Relaxed structures from a DFT study of CH3 adsorbed on Si-terminated NbSi2(10-12) precovered with 9.1 Cl per nm²

They can include metastable forms and reference structures, such as a clean host or a free molecule. Learned potentials proposed many of the starting structures, and made any amorphous part.

A slab (CCl14H3Nb27Si60), relaxed in rev-vdW-DF2 with the first 45 atoms held:
105
Lattice="14.3393 0 0 -4.658 10.7008 0 0 0 25" pbc="T T F"
Si 10.837 1.617 6
Si 6.56 2.243 6.037
Si -0.275 5.184 6
Si 9.787 5.81 6.037
Si 2.952 8.751 6
Si -1.325 9.377 6.037
Si 13.782 0.504 6.487
Si 2.67 4.071 6.487
Si 5.897 7.638 6.487
Nb 8.364 0.541 6.881
Si 4.105 1.081 6.863
Nb 11.592 4.108 6.881
Si 7.332 4.648 6.863
Nb 0.479 7.674 6.881
Si 10.559 8.215 6.863
Nb 0.284 2.986 7.313
Nb 3.511 6.553 7.313
Nb 6.738 10.12 7.313
Nb 1.702 0.082 7.744
Nb 4.929 3.648 7.744
Nb 8.156 7.215 7.744
Si 9.119 3.031 7.763
Si -1.993 6.598 7.763
Si 1.234 10.165 7.763
Si 12.238 1.901 8.138
Si 1.126 5.468 8.138
Si 4.353 9.035 8.138
Si 6.803 2.023 8.588
Si 2.526 2.649 8.626
Si 10.03 5.59 8.588
Si 5.753 6.216 8.626
Si -1.082 9.157 8.588
Si 8.981 9.783 8.626
Si 9.748 0.911 9.076
Si -1.364 4.478 9.076
Si 1.863 8.045 9.076
Nb 4.331 0.947 9.47
Si 0.071 1.487 9.451
Nb 7.558 4.514 9.47
Si 3.298 5.054 9.451
Nb 10.785 8.081 9.47
Si 6.525 8.621 9.451
Nb 10.589 3.393 9.901
Nb -0.523 6.96 9.901
Nb 2.704 10.526 9.901
Nb 12.01 0.486 10.294
Nb 0.887 4.074 10.299
Si 8.341 7.018 10.322
Nb 4.122 7.596 10.28
Si -2.783 10.604 10.348
Si 5.091 3.449 10.365
Si 8.222 2.278 10.676
Si 11.416 5.838 10.718
Si 0.311 9.421 10.692
Si 12.866 3.123 11.236
Si 5.974 5.971 11.22
Si 1.722 6.651 11.211
Si 4.955 10.218 11.217
Si 2.621 2.459 11.307
Si 9.209 9.562 11.272
Si 5.708 1.327 11.683
Si 8.971 4.931 11.727
Si -2.15 8.499 11.655
Nb 0.25 1.366 12.01
Nb 3.551 5.005 11.988
Si -0.783 5.453 12.01
Nb 6.771 8.527 11.982
Si 10.49 1.826 12.075
Si 2.471 9.022 12.101
Nb 3.397 0.191 12.428
Nb 9.833 7.326 12.473
Nb 6.587 3.713 12.555
Si 12.288 0.237 12.844
Nb 7.952 0.882 12.804
Nb 0.037 7.957 12.834
Si 4.464 8.051 12.84
Nb 11.247 4.39 12.974
Si 4.176 2.763 13.092
Si 7.49 6.407 13.126
Si 1.256 5.027 13.18
Si 8.973 3.133 13.322
Si -3.681 9.933 13.293
Si -2.23 6.874 13.607
Si 1.116 10.195 13.659
Si 12.606 2.31 13.892
Si 0.743 2.948 14.026
Cl 3.985 6.405 14.148
Si 6.314 9.373 14.308
Cl 3.488 1.457 14.739
Cl 6.72 2.178 14.702
Cl 6.75 5.284 14.782
Cl 1.044 6.576 14.808
Cl 4.609 10.671 14.871
Cl 9.43 7.146 14.95
Cl -1.494 8.443 14.986
Cl 9.723 3.813 15.155
Cl -1.969 5.342 15.181
Cl -4.19 10.219 15.328
Cl 1.37 9.943 15.746
Cl 12.285 1.79 15.932
Cl 0.988 3.09 16.092
H 7.692 8.411 16.135
C 6.728 8.926 16.072
H 5.93 8.265 16.45
H 6.748 9.841 16.682

A slab (CCl14H3Nb27Si60), relaxed in rev-vdW-DF2 with the first 45 atoms held:
105
Lattice="14.3393 0 0 -4.658 10.7008 0 0 0 25" pbc="T T F"
Si 10.837 1.617 6
Si 6.56 2.243 6.037
Si -0.275 5.184 6
Si 9.787 5.81 6.037
Si 2.952 8.751 6
Si -1.325 9.377 6.037
Si 13.782 0.504 6.487
Si 2.67 4.071 6.487
Si 5.897 7.638 6.487
Nb 8.364 0.541 6.881
Si 4.105 1.081 6.863
Nb 11.592 4.108 6.881
Si 7.332 4.648 6.863
Nb 0.479 7.674 6.881
Si 10.559 8.215 6.863
Nb 0.284 2.986 7.313
Nb 3.511 6.553 7.313
Nb 6.738 10.12 7.313
Nb 1.702 0.082 7.744
Nb 4.929 3.648 7.744
Nb 8.156 7.215 7.744
Si 9.119 3.031 7.763
Si -1.993 6.598 7.763
Si 1.234 10.165 7.763
Si 12.238 1.901 8.138
Si 1.126 5.468 8.138
Si 4.353 9.035 8.138
Si 6.803 2.023 8.588
Si 2.526 2.649 8.626
Si 10.03 5.59 8.588
Si 5.753 6.216 8.626
Si -1.082 9.157 8.588
Si 8.981 9.783 8.626
Si 9.748 0.911 9.076
Si -1.364 4.478 9.076
Si 1.863 8.045 9.076
Nb 4.331 0.947 9.47
Si 0.071 1.487 9.451
Nb 7.558 4.514 9.47
Si 3.298 5.054 9.451
Nb 10.785 8.081 9.47
Si 6.525 8.621 9.451
Nb 10.589 3.393 9.901
Nb -0.523 6.96 9.901
Nb 2.704 10.526 9.901
Nb 11.996 0.487 10.338
Si 5.12 3.449 10.322
Nb 0.895 4.032 10.283
Si 8.329 7.04 10.335
Nb 4.136 7.622 10.309
Si -2.779 10.588 10.373
Si 8.213 2.257 10.726
Si 11.424 5.861 10.675
Si 0.34 9.415 10.686
Si 4.905 10.175 11.143
Si 2.746 2.405 11.235
Si 1.74 6.676 11.199
Si 9.141 9.581 11.249
Si 12.816 3.032 11.308
Si 5.97 5.988 11.261
Si 8.961 4.937 11.635
Si 5.772 1.36 11.741
Si -2.17 8.466 11.689
Nb 6.706 8.513 11.938
Si 10.348 2.006 12.041
Nb 3.563 4.973 11.984
Nb 0.357 1.442 12.059
Si -0.795 5.467 12.081
Si 2.607 8.955 12.086
Nb 9.84 7.34 12.427
Nb 6.617 3.756 12.474
Nb 3.392 0.139 12.57
Nb 11.138 4.459 12.829
Si 1.238 4.636 12.809
Nb 0.078 8.017 12.818
Si 4.403 7.509 12.895
Si 11.437 0.171 13.041
Nb 8.114 0.806 12.963
Si 4.279 2.843 13.129
Si -3.719 9.908 13.115
Si 7.426 6.368 13.24
Si 1.144 10.275 13.353
Si 8.881 3.349 13.629
Si -2.122 6.685 13.662
Si 4.966 9.537 13.983
Si 13.08 1.316 14.169
Cl 0.938 3.016 14.194
Si 3.129 5.937 14.266
Cl 9.757 8.633 14.694
Cl -1.203 9.306 14.701
Cl 3.591 1.679 14.781
Cl 12.226 3.231 14.83
Cl 6.188 3.584 14.94
Cl 1.376 7.107 14.923
Cl 9.63 4.944 14.972
Cl 6.596 0.101 15.229
Cl 9.147 1.862 15.229
Cl 6.928 6.68 15.274
Cl -1.909 6.459 15.761
C 5.161 9.316 15.858
Cl 13.599 0.734 16.119
H 6.223 9.378 16.136
Cl 3.706 5.459 16.186
H 4.769 8.342 16.182
H 4.611 10.113 16.377

A slab (CCl14H3Nb27Si60), relaxed in rev-vdW-DF2 with the first 45 atoms held:
105
Lattice="14.3393 0 0 -4.658 10.7008 0 0 0 25" pbc="T T F"
Si 10.837 1.617 6
Si 6.56 2.243 6.037
Si -0.275 5.184 6
Si 9.787 5.81 6.037
Si 2.952 8.751 6
Si -1.325 9.377 6.037
Si 13.782 0.504 6.487
Si 2.67 4.071 6.487
Si 5.897 7.638 6.487
Nb 8.364 0.541 6.881
Si 4.105 1.081 6.863
Nb 11.592 4.108 6.881
Si 7.332 4.648 6.863
Nb 0.479 7.674 6.881
Si 10.559 8.215 6.863
Nb 0.284 2.986 7.313
Nb 3.511 6.553 7.313
Nb 6.738 10.12 7.313
Nb 1.702 0.082 7.744
Nb 4.929 3.648 7.744
Nb 8.156 7.215 7.744
Si 9.119 3.031 7.763
Si -1.993 6.598 7.763
Si 1.234 10.165 7.763
Si 12.238 1.901 8.138
Si 1.126 5.468 8.138
Si 4.353 9.035 8.138
Si 6.803 2.023 8.588
Si 2.526 2.649 8.626
Si 10.03 5.59 8.588
Si 5.753 6.216 8.626
Si -1.082 9.157 8.588
Si 8.981 9.783 8.626
Si 9.748 0.911 9.076
Si -1.364 4.478 9.076
Si 1.863 8.045 9.076
Nb 4.331 0.947 9.47
Si 0.071 1.487 9.451
Nb 7.558 4.514 9.47
Si 3.298 5.054 9.451
Nb 10.785 8.081 9.47
Si 6.525 8.621 9.451
Nb 10.589 3.393 9.901
Nb -0.523 6.96 9.901
Nb 2.704 10.526 9.901
Nb 11.997 0.486 10.335
Si 5.114 3.448 10.318
Nb 0.897 4.034 10.285
Si 8.332 7.043 10.333
Nb 4.136 7.624 10.31
Si -2.775 10.585 10.374
Si 8.214 2.257 10.723
Si 11.425 5.853 10.669
Si 0.339 9.416 10.685
Si 1.743 6.679 11.191
Si 9.14 9.573 11.245
Si 4.907 10.191 11.157
Si 2.768 2.418 11.259
Si 12.82 3.042 11.308
Si 5.961 5.991 11.252
Si 8.972 4.936 11.61
Si -2.174 8.442 11.713
Si 5.737 1.377 11.753
Nb 6.703 8.514 11.945
Si 10.357 1.979 12.048
Nb 3.566 4.966 11.992
Nb 0.362 1.45 12.056
Si -0.829 5.501 12.105
Si 2.602 8.961 12.079
Nb 6.637 3.764 12.432
Nb 9.833 7.329 12.437
Nb 3.38 0.134 12.565
Nb 11.135 4.457 12.823
Si 1.223 4.684 12.798
Nb 0.086 8.019 12.815
Si 4.399 7.505 12.902
Si 11.556 0.176 13.027
Nb 8.083 0.82 12.961
Si -3.724 9.908 13.106
Si 4.326 2.907 13.246
Si 7.409 6.341 13.232
Si 1.132 10.276 13.346
Si 8.888 3.36 13.61
Si -2.127 6.683 13.732
Si 4.979 9.596 13.872
Si 13.151 1.316 14.196
Cl 0.92 3.079 14.201
Si 3.144 5.93 14.278
Cl 9.702 8.65 14.684
Cl -1.21 9.294 14.705
Cl 3.497 1.628 14.765
Cl 12.192 3.198 14.831
Cl 6.004 3.513 14.891
Cl 1.393 7.136 14.917
Cl 9.644 5.004 14.96
Cl 6.588 0.112 15.213
Cl 9.1 1.907 15.224
Cl 6.871 6.604 15.256
C -1.963 6.547 15.637
H -1.947 5.487 15.921
Cl 5.202 9.377 15.947
H -1.053 7.023 16.018
Cl 13.696 0.775 16.141
H -2.828 7.023 16.117
Cl 3.67 5.465 16.212

A slab (CCl14H3Nb27Si60), relaxed in rev-vdW-DF2 with the first 45 atoms held:
105
Lattice="14.3393 0 0 -4.658 10.7008 0 0 0 25" pbc="T T F"
Si 10.837 1.617 6
Si 6.56 2.243 6.037
Si -0.275 5.184 6
Si 9.787 5.81 6.037
Si 2.952 8.751 6
Si -1.325 9.377 6.037
Si 13.782 0.504 6.487
Si 2.67 4.071 6.487
Si 5.897 7.638 6.487
Nb 8.364 0.541 6.881
Si 4.105 1.081 6.863
Nb 11.592 4.108 6.881
Si 7.332 4.648 6.863
Nb 0.479 7.674 6.881
Si 10.559 8.215 6.863
Nb 0.284 2.986 7.313
Nb 3.511 6.553 7.313
Nb 6.738 10.12 7.313
Nb 1.702 0.082 7.744
Nb 4.929 3.648 7.744
Nb 8.156 7.215 7.744
Si 9.119 3.031 7.763
Si -1.993 6.598 7.763
Si 1.234 10.165 7.763
Si 12.238 1.901 8.138
Si 1.126 5.468 8.138
Si 4.353 9.035 8.138
Si 6.803 2.023 8.588
Si 2.526 2.649 8.626
Si 10.03 5.59 8.588
Si 5.753 6.216 8.626
Si -1.082 9.157 8.588
Si 8.981 9.783 8.626
Si 9.748 0.911 9.076
Si -1.364 4.478 9.076
Si 1.863 8.045 9.076
Nb 4.331 0.947 9.47
Si 0.071 1.487 9.451
Nb 7.558 4.514 9.47
Si 3.298 5.054 9.451
Nb 10.785 8.081 9.47
Si 6.525 8.621 9.451
Nb 10.589 3.393 9.901
Nb -0.523 6.96 9.901
Nb 2.704 10.526 9.901
Nb 12.008 0.491 10.289
Nb 0.886 4.074 10.293
Si 8.336 7.018 10.319
Nb 4.126 7.591 10.279
Si -2.784 10.607 10.348
Si 5.092 3.455 10.364
Si 8.223 2.279 10.674
Si 11.42 5.834 10.719
Si 0.314 9.423 10.693
Si 12.86 3.119 11.229
Si 1.718 6.645 11.217
Si 4.959 10.213 11.222
Si 2.619 2.457 11.294
Si 6.005 5.98 11.25
Si 9.202 9.572 11.267
Si -2.138 8.501 11.64
Si 5.704 1.324 11.68
Si 8.944 4.952 11.747
Nb 0.251 1.374 12.019
Nb 3.551 5.005 11.984
Si -0.782 5.443 12.024
Nb 6.77 8.513 12.002
Si 10.491 1.829 12.073
Si 2.466 9.022 12.103
Nb 3.39 0.193 12.435
Nb 9.856 7.338 12.425
Nb 6.582 3.706 12.554
Si 12.286 0.25 12.834
Nb 7.948 0.883 12.8
Nb 0.038 7.96 12.834
Si 4.437 8.005 12.828
Nb 11.24 4.392 12.978
Si 4.172 2.76 13.076
Si 1.251 4.837 13.152
Si 8.972 3.131 13.314
Si 7.556 6.482 13.274
Si -3.695 9.916 13.286
Si -2.23 6.881 13.599
Si 1.113 10.197 13.659
Si 12.62 2.322 13.895
Si 0.736 2.82 14.156
Cl 3.947 6.392 14.152
Si 6.218 9.379 14.267
Cl 6.697 2.151 14.697
Cl 3.442 1.477 14.751
Cl 6.664 5.211 14.756
Cl 1.009 6.501 14.757
Cl 9.257 0.002 14.888
Cl 9.19 7.101 14.888
Cl -1.475 8.449 14.986
Cl 9.698 3.793 15.165
Cl -2.032 5.37 15.212
Cl -4.217 10.123 15.333
Cl 1.371 9.93 15.745
Cl 12.289 1.767 15.935
C 0.947 3.003 16.025
H 1.91 3.497 16.225
Cl 6.688 8.808 16.187
H 0.14 3.646 16.407
H 0.908 2.034 16.539

A slab (Cl14Nb27Si60), relaxed in rev-vdW-DF2 with the first 45 atoms held:
101
Lattice="14.3393 0 0 -4.658 10.7008 0 0 0 25" pbc="T T F"
Si 10.837 1.617 6
Si 6.56 2.243 6.037
Si -0.275 5.184 6
Si 9.787 5.81 6.037
Si 2.952 8.751 6
Si -1.325 9.377 6.037
Si 13.782 0.504 6.487
Si 2.67 4.071 6.487
Si 5.897 7.638 6.487
Nb 8.364 0.541 6.881
Si 4.105 1.081 6.863
Nb 11.592 4.108 6.881
Si 7.332 4.648 6.863
Nb 0.479 7.674 6.881
Si 10.559 8.215 6.863
Nb 0.284 2.986 7.313
Nb 3.511 6.553 7.313
Nb 6.738 10.12 7.313
Nb 1.702 0.082 7.744
Nb 4.929 3.648 7.744
Nb 8.156 7.215 7.744
Si 9.119 3.031 7.763
Si -1.993 6.598 7.763
Si 1.234 10.165 7.763
Si 12.238 1.901 8.138
Si 1.126 5.468 8.138
Si 4.353 9.035 8.138
Si 6.803 2.023 8.588
Si 2.526 2.649 8.626
Si 10.03 5.59 8.588
Si 5.753 6.216 8.626
Si -1.082 9.157 8.588
Si 8.981 9.783 8.626
Si 9.748 0.911 9.076
Si -1.364 4.478 9.076
Si 1.863 8.045 9.076
Nb 4.331 0.947 9.47
Si 0.071 1.487 9.451
Nb 7.558 4.514 9.47
Si 3.298 5.054 9.451
Nb 10.785 8.081 9.47
Si 6.525 8.621 9.451
Nb 10.589 3.393 9.901
Nb -0.523 6.96 9.901
Nb 2.704 10.526 9.901
Nb 12.01 0.49 10.288
Nb 0.886 4.073 10.298
Si 8.332 7.016 10.318
Nb 4.12 7.601 10.284
Si -2.785 10.607 10.349
Si 5.092 3.453 10.365
Si 8.221 2.278 10.686
Si 11.41 5.838 10.72
Si 0.31 9.423 10.693
Si 12.864 3.127 11.236
Si 5.986 5.988 11.245
Si 1.722 6.652 11.215
Si 4.966 10.222 11.206
Si 2.62 2.46 11.313
Si 9.209 9.572 11.251
Si -2.148 8.501 11.648
Si 5.71 1.326 11.691
Si 8.944 4.948 11.747
Nb 0.247 1.367 12.006
Nb 3.551 5.009 11.987
Si -0.787 5.455 12.014
Nb 6.792 8.531 11.951
Si 10.501 1.824 12.093
Si 2.469 9.011 12.084
Nb 3.397 0.188 12.434
Nb 9.832 7.343 12.45
Nb 6.582 3.708 12.554
Nb 7.969 0.864 12.821
Nb 0.03 7.954 12.838
Si 12.284 0.181 12.854
Si 4.51 8.187 12.881
Nb 11.237 4.403 12.977
Si 4.172 2.768 13.101
Si 1.253 5.038 13.19
Si 7.518 6.465 13.222
Si 8.969 3.13 13.324
Si -3.702 9.926 13.292
Si -2.248 6.886 13.614
Si 1.123 10.189 13.661
Si 12.576 2.276 13.873
Si 0.715 2.956 14.02
Cl 3.962 6.478 14.112
Si 6.529 9.233 14.535
Cl 3.477 1.456 14.74
Cl 6.72 2.164 14.7
Cl 6.66 5.236 14.751
Cl 1.029 6.576 14.818
Cl 9.163 7.19 14.922
Cl 4.623 10.633 14.859
Cl -1.498 8.458 14.987
Cl 9.701 3.856 15.147
Cl -1.987 5.353 15.192
Cl -4.217 10.189 15.326
Cl 1.358 9.936 15.743
Cl 12.239 1.762 15.904
Cl 0.948 3.076 16.085
